Computed values

r2SCAN+rVV10 with HSE06 band edges run on P6/mmm ZrB2(0001) on I-42m Cu2CdSiTe4(103) (remark: this method failed a lab check: a barrier's change between two metals on one substrate) finished: n-type Schottky barrier = 0.82 eV, p-type Schottky barrier = 0.32 eV
r2SCAN with HSE06 band edges run on Gd5Si3/Si(111) Schottky junction, with P segregation (remark: this method failed its lab check; 4f levels left out) finished: n-type Schottky barrier = 0.28 eV, p-type Schottky barrier = 0.84 eV
r2SCAN with HSE06 band edges run on C49-TiSi2/Si(111) Schottky junction, with Se segregation (remark: this method failed its lab check) finished: n-type Schottky barrier = 0.44 eV, p-type Schottky barrier = 0.68 eV
r2SCAN+rVV10 run on Cmcm SnSe(010) on Pnma YF3(010) finished: ideal work of separation (W_sep) = 0.26 J/m², minimum distance across the interface d_min = 2.96 Å, interface dipole potential step ΔV = -0.01 eV
r2SCAN with HSE06 band edges run on YGa2 on 3C-SiC(110) (remark: this method failed its lab check) finished: n-type Schottky barrier = 0.74 eV, p-type Schottky barrier = 1.48 eV
r2SCAN run on NiAs/AlGaAs2(001) Schottky junction finished: interface energy E_int = 1.00 J/m²
a dielectric-dependent hybrid with spin–orbit coupling run on β-Al1.5In0.25Ga0.25O3/β-AlIn0.5Ga0.5O3 (substrate: β-Ga2O3(010)) (remark: this method failed a lab check: barrier for holes) finished: hole barrier from the first layer into the second layer = -0.127 eV
r2SCAN with hybrid band edges run on amorphous Al0.7Si0.3O0.66N0.66–GaN interface (remark: a learned potential made the glass) finished: valence band offset (VBO, barrier for holes) = 0.245 eV
r2SCAN+rVV10 run on Pnma LaScO3(100) on P-6m2 WC(10-10) (remark: an idealized interface; this method failed its lab check) finished: inverse areal capacitance of the interface with ions held fixed = 0.4 m²/F, added EOT (electronic response only) = 0.2 Å
r2SCAN+rVV10 run on film of tetragonal AlInP2(100) [zincblende (110)] on orthorhombic PbBi2S4(001) finished: ideal work of separation (W_sep) = 0.99 J/m², minimum distance across the interface d_min = 2.28 Å, interface dipole potential step ΔV = -0.35 eV
HSE06 with spin–orbit coupling run on GaSb/In0.625Ga0.375As0.5Sb0.5 (substrate: GaSb(001)) finished: electron barrier from the first layer into the second layer = -0.537 eV, hole barrier from the first layer into the second layer = 0.199 eV, calculated band gap of the first layer = 0.589 eV, calculated band gap of the second layer = 0.251 eV
r2SCAN run on HfRh3/6H-SiC(0001) Schottky junction finished: interface energy E_int = 0.84 J/m²